Calculated properties

formula  space group  method  mean electron mass [m_e]
Li$_4$AgBr$_5$  P3m1  r²SCAN+rVV10  0.61